Computed values

crystal, space group, system, functional, remark, result
Se₂Te₂TiZr, "P2/m, No. 10", -, MACE-MPA-0 (machine-learned potential), doubtful: it includes the strain energy of another functional's geometry, formation energy -1.03 eV atom⁻¹
Ge₂IrSiSr, "Fmm2, No. 42", -, PET-MAD-S 1.6 (machine-learned potential), -, mixing enthalpy with respect to I4mm SrIrGe₃ and I4mm SrIrSi₃ 17.53 meV per atom
Al₃In₂Sb₅, "I4̄m2, No. 119", -, HSE06, -, lattice parameter a 4.466 Å; lattice parameter c 31.57 Å; crystal density 4.848 g/cm³; mean nearest-neighbour distance 2.710 Å; minimum distance between any two atoms 2.684 Å
In₁₅V, "Immm, No. 71", near pair, PET-OMat-S (machine-learned potential), "doubtful: the cells may differ in a second way, such as a distortion that only some of them made, so their differences needn't come from the stated change", E_int of the pair (< 0 for attraction) -0.229 eV
In₃Ir, "Pnma, No. 62", "(110) slab, thickness t = 11.1 Å", r2SCAN+SOC, -, average DOS within approximately ±0.2 eV of the Fermi level 0.375 states/eV per atom
FePd3, I4/mmm, -, r2SCAN, -, volume per atom 14.4 A^3/atom
indium disilicate (In₂Si₂O₇), "C2/m, No. 12", "Fe(Si), 1 out of 8", r2SCAN+rVV10, -, theoretical largest gap near E_F 0.974 eV; theoretical energy gap between occupied and unoccupied states 0.974 eV
Hf₂O₈TiZr, "P4̄2m, No. 111", "neutral Fᵢ, supercell size: 24 atoms", DD-r2SCANH, -, theoretical largest gap near E_F 4.697 eV; theoretical energy gap between occupied and unoccupied states 0.000 eV; total spin moment per cell 1 μ_B; largest local magnetic moment (spin contribution) 0.135 μ_B
layered perovskite potassium tetrafluorozincate, -, "neutral V(Zn), supercell size: 35 atoms", r2SCAN, -, average outward breathing displacement of the defect's nearest neighbours 0.206 Å; largest host-atom relaxation distance 0.277 Å
Al₃As₂InP₂, "Cm, No. 8", "(010) slab, thickness t = 6.0 Å", LDA, -, valence band maximum below the vacuum level 5.51 eV
InPt₉Ti₂, "P4/mmm, No. 123", "neutral V(Pt) (site 3 of 4), 24-atom cell, μ_i = μ_i(pure element)", r2SCAN, -, E_form 2.15 eV
In2Ga3As3Sb2, Imm2, "(100) surface, 4.2 Å film", HLE16, -, valence band maximum below the vacuum level 6.29 eV
O₄PtSn, "C2/m, No. 12", -, rVV10, -, theoretical smallest direct gap 1.994 eV
CaO₄Ti₂, "Cmcm, No. 63", "Cu(Ca), 1 out of 6", r2SCAN, -, substitution energy E_sub 4.45 eV
FeLiO₆Pb₂, "R3, No. 146", -, PBEsol, -, average DOS within approximately ±0.4 eV of the Fermi level 0.311 states/eV per atom; spin polarization around the Fermi energy -60.99 %; largest local magnetic moment (spin contribution) 1.399 μ_B
UCu2Si2, I4/mmm, "(100) surface, 5.8 Å film", LDA, doubtful: it includes the strain energy of another functional's geometry, γ_surf 2.20 J/m²